crystal; symmetry; system; theory; remark; longest distance from Ni to its first shell of neighbours [Å]; strain normal to the (010) plane [%]
NiPtFeMn; Pmm2; (010) in-plane biaxial strain of +3%; PBE; doubtful; 2.851; -3.739